Simulation summary

strontium tin bromide Sr3SnBr8 (#21) / HSE06 / calculated VBM–CBM gap 4.21 eV
Sc4NiCu2Ag (R-3m) / r²SCAN / partial DOS of Sc 3d states at E_F per eV and Sc atom 0.78 / partial DOS of Ni 3d states at E_F per eV and Ni atom 0.43 / partial DOS of Cu 3d states at E_F per eV and Cu atom 0.12 / partial DOS of Ag 4d states at E_F per eV and Ag atom 0.069
K2FeP2S6 (#14) / r²SCAN / mean Bader charge on potassium atoms 0.86 e / mean Bader charge on iron atoms 1.15 e / mean Bader charge on phosphorus atoms 1.37 e / mean Bader charge on sulfur atoms -0.94 e
V-Mo-Ru compound V6MoRu (#38) / r²SCAN / average Bader volume per V atom 11.8 Å³ / average Bader volume per Mo atom 17.4 Å³ / average Bader volume per Ru atom 19.5 Å³